{"compound": "dissociation of adsorbed AlCl2F into adsorbed AlCl2 and F on the Al/Ni-terminated NiAl(110) surface", "method": "harmonic transition-state theory on RPBE//rev-vdW-DF2", "lg(k_fwd/s⁻¹) at 200 °C": 6.6, "lg(k_fwd/s⁻¹) at 300 °C": 7.8, "lg(k_fwd/s⁻¹) at 400 °C": 8.6, "log10 of the site-normalized backward rate constant in s⁻¹ at unit coverages, 300 °C": 11.4, "base-10 logarithm of the reactive sticking coefficient at 300 °C": -1.5}
{"compound": "In-Ga-Zn oxide (amorphous, 2:1:2 metal atomic ratio)", "system": "O atom (neighbours Ga at 1.79 Å (which has 4 O), Ga at 1.88 Å (3 O), Zn at 2.03 Å (6 O); 2.68 Å from the defect) at an O vacancy (charge 0; the missing O was bonded to 1 In and 2 Ga; nearest metals Ga at 1.2 Å, In at 1.9 Å, Ga at 2.1 Å, Ga at 3.3 Å and Zn at 3.4 Å)", "method": "LAK on r²SCAN geometries", "remark": "such values missed their lab check; a learned potential made the glass; it may ionize in a larger cell", "nuclear quadrupole coupling constant C_Q of ¹⁷O [MHz]": 4.36, "electric field gradient asymmetry parameter": 0.72}
{"compound": "WF6 adsorbed on the clean m-HfO2(001) surface", "system": "coverage 0.95 per nm², intact", "method": "r²SCAN+rVV10", "remark": "the surface is metastable, as it has a lower form; at best metastable, as a reacted form is lower in r2SCAN+rVV10; a bond of the surface opens", "minimum F-Hf distance between adsorbate F and surface Hf [angstrom]": 2.13, "minimum W-O distance between adsorbate W and surface O [angstrom]": 1.72, "maximum adsorption-induced W–F bond length change [angstrom]": 0.313}
{"compound": "a 5-atom Ir cluster on bare MgO(100)", "system": "lowest heaped or upright form", "method": "r²SCAN+rVV10", "shortest Ir-Ir distance in the cluster [angstrom]": 2.42, "nearest-neighbour distance to surface O [angstrom]": 2.21, "sum of the Bader charges of the cluster atoms [e]": -0.75, "cluster net spin magnetic moment from Hirshfeld analysis [Bohr magnetons]": 4.4, "adhesion energy of the cluster to the support, without cluster relaxation energy (positive = attractive) [eV]": 5.10}
{"compound": "AlH(CH3)Cl adsorbed on Al-terminated Al3Ti(110)", "method": "rev-vdW-DF2", "remark": "some starts fell apart, so it may be short-lived", "ΔZPE of adsorption [eV]": 0.02, "Bader net charge Q_ads [e]": -1.02, "work function shift on adsorption at 1 adsorbate per 1.4 nm² [eV]": 0.22, "largest harmonic frequency of the adsorbed species [cm-1]": 3003}
{"compound": "Si3H8 on the Mo/Si-terminated (110) surface of tetragonal MoSi2", "method": "optB88-vdW//rev-vdW-DF2", "remark": "the same calculation in rev-vdW-DF2 missed its lab check on binding energies; an adsorbate has partly split", "ΔG of adsorption at 200 °C and a pressure of 10 Pa, harmonic adsorbate model [eV]": -1.41, "ΔG of adsorption at 300 °C and a pressure of 10 Pa, harmonic adsorbate model [eV]": -1.10, "ΔG of adsorption at 400 °C and a pressure of 10 Pa, harmonic adsorbate model [eV]": -0.79}
{"compound": "Si", "space_group": "Fd-3m", "system": "ordered alloy with Zn on 1 of 16 Si sites, neutral Si15Zn cell of symmetry F-43m, in shear on (111) along [11-2], other stresses relaxed", "method": "DFT (r2SCAN)", "normal strain εn across the shear plane at γ = 1.4% [%]": 0.0, "normal strain εn across the shear plane at γ = 3.5% [%]": 0.0, "normal strain εn across the shear plane at γ = 7% [%]": -0.1, "normal strain εn across the shear plane at γ = 10.5% [%]": -0.2, "normal strain εn across the shear plane at γ = 14% [%]": -0.3, "normal strain εn across the shear plane at γ = 17.5% [%]": -0.4}
{"compound": "gas-phase reaction HfCl3(NCO) → HfCl3 + NCO", "method": "PBE0-D3(BJ)", "remark": "not checked against measurements", "bond strength as the dissociation enthalpy at T = 298 K [kJ mol⁻¹]": 513.5, "reaction entropy at 298 K and 1 bar [J/(mol K)]": 165}
{"compound": "gaseous SiCpCl3", "system": "name: trichloro(cyclopentadienyl)silane", "method": "r²SCAN-D4//ωB97X-D3(BJ)", "remark": "not checked against measurements", "vertical ionization potential [eV]": 8.59, "adiabatic ionization energy [eV]": 8.23, "EA_ad [eV]": 0.60, "first VDE of the corresponding monoanion [eV]": 2.57}
{"compound": "surface reaction AlCl(ads) → Al(ads) + Cl(ads) on Mo(110)", "method": "rev-vdW-DF2", "remark": "this method missed its lab check", "forward activation barrier from the adsorbed reactant [eV]": 0.27, "transition-state level on the energy profile, with the gas-phase reactant as zero [eV]": -2.44}
{"compound": "amorphous In-Zn oxide (In:Zn = 1:1)", "system": "Zn atom (bonded to 4 O; to 5 O without the defect; 2.38 Å from the defect) at interstitial H (charge +1; as a hydroxyl; nearest metals Zn at 2.4 Å, In at 2.5 Å, Zn at 2.6 Å, In at 2.7 Å and Zn at 2.7 Å)", "method": "DFT (r2SCAN)", "remark": "not checked against measurements; a learned potential made the glass; includes a lasting rearrangement of the glass; without the cell's charged background, about 0.2 eV higher per unit of positive charge; with the core hole its sign may differ", "initial-state Zn 1s core-level binding energy shift relative to the Zn average in the defect-free film [eV]": -0.52, "initial-state Zn 1s core-level binding energy shift relative to the same atom in the defect-free structure [eV]": -0.24}
{"compound": "Sb on the Si site at the (103)[010] symmetric tilt grain boundary in C11b WSi2", "system": "one solute atom per 1.00 nm²", "method": "DFT-PBEsol", "remark": "not checked against measurements", "ΔW_sep per solute atom (Rice-Wang), as-cleaved solute site, negative for embrittlement [eV]": -2.12}
{"compound": "gaseous GaMeI2", "system": "name: diiodo(methyl)gallium", "method": "CCSD(T)//ωB97X-D3(BJ)", "vertical ionization potential [eV]": 9.33}
{"compound": "reaction BClI2(g) + e⁻ → BClI⁺(g) + I⁻(g) + e⁻", "method": "ωB97M-V//ωB97X-D3(BJ)", "remark": "not checked against measurements", "thermodynamic threshold energy at 0 K [eV]": 7.37}
{"compound": "the gas-phase oxidative addition Rh(hfac)(CO)2 + SiH4 → RhH(SiH3)(hfac)(CO)2", "system": "hfac: hexafluoroacetylacetonate", "method": "PBE0-D3(BJ)//ωB97X-D3(BJ)", "remark": "the same calculation in ωB97M-V missed its lab check on transition metals' reaction enthalpies", "heat of reaction ΔH at 298 K [kJ mol⁻¹]": -0.1}
{"compound": "surface reaction CCHCHCHCC_ads → CCHCCHCC_ads + H_ads on single-crystal Ru(10-15)", "method": "harmonic transition-state theory on RPBE//rev-vdW-DF2", "remark": "the barrier may be far too high, as the path may not begin at the reactant's lowest pose", "lg(k_fwd/s⁻¹) at 200 °C": -3.2, "lg(k_fwd/s⁻¹) at 300 °C": -0.3, "lg(k_fwd/s⁻¹) at 400 °C": 1.8, "log10 of the site-normalized backward rate constant in s⁻¹ at unit coverages, 300 °C": 3.8}